Calculated properties

Compound  Case  Theory  Remark  Hf(film)–Ti(electrode) contacts per unit interface area [per nm²]  d_min(Hf_film–Ti_electrode) [angstrom]  Average Hf–Ti contact length (Hf in the film, Ti in the electrode) [angstrom]
a shorted capacitor of polar (Pca21) Hf0.5Zr0.5O2 (001) between Ti-ended TiN(111) electrodes  8 cation planes thick, ordered alloy, rock-salt TiN strained to fit the film, abrupt single-domain model, polarization counted from cubic fluorite, with 1/6 O removed for each outermost cation at its top interface, polarized toward the top interface, at the interface that the polarization points toward  r²SCAN+rVV10  not checked against measurements; the film reconstructed here  12.6  2.84  3.23